Simulation summary

| Compound | Space group | Case | Method | Remark | Top optical phonon [cm⁻¹] |
|---|---|---|---|---|---|
| rhombohedral Ru$_2$Pt$_3$ | R$\bar{3}$m | +1.6% biaxial strain parallel to (0001) | r2SCAN | without LO-TO splitting | 262 |
| cubic lithium hexafluorophosphate | Fm$\bar{3}$m | - | r2SCAN | without LO-TO splitting | 818 |
| Ge2NiCl6 | P-3 | - | r2SCAN+rVV10 | without LO-TO splitting | 311 |
| KRb2InF4 | Pm | - | PET-MAD-S 1.6 (machine-learned potential) | without LO-TO splitting | 305 |
| Cd3ZnSe3Te | Cm | at 1.5 GPa | r2SCAN | without LO-TO splitting | 203 |
| Ca2OsO6 | P-3 | on the lattice of Sr2OsO6 | PBEsol | without LO-TO splitting | 786 |
| trigonal InGaPAs | P3m1 | -0.8% biaxial strain parallel to (10$\bar{1}$0) | r2SCAN | without LO-TO splitting | 369 |
| Cd3Sn3S2Se4 | P-3m1 | - | r2SCAN | without LO-TO splitting | 236 |
| orthorhombic NaH$_2$I | Pmmn | - | PBEsol | doubtful; without LO-TO splitting | 4219 |
| cubic CuAl | Pm$\bar{3}$m | +2.4% equibiaxial strain in (001), other strain components zero | HISS | without LO-TO splitting | 225 |
| CdCo2P2 | I4/mmm | +1.5% biaxial strain in the (100) plane | HSE06 | without LO-TO splitting | 498 |
| rhombohedral ordered HgSe$_{0.5}$Te$_{0.5}$ | R3m | in the Cd$_2$SeTe lattice | r2SCAN | without LO-TO splitting | 171 |
| MoTi3C2Si2 | Pmm2 | - | SevenNet-l3i5 (machine-learned potential) | without LO-TO splitting | 719 |
| rhombohedral Cd$_2$BiSbO$_6$ | R$\bar{3}$ | - | PBEsol+U+D3(BJ) | without LO-TO splitting | 664 |
| MgCd2As2 | P-3m1 | - | PBEsol | without LO-TO splitting | 202 |
| monoclinic Ge$_2$TiCl$_8$ | C2/m | - | r2SCAN+rVV10 | without LO-TO splitting | 331 |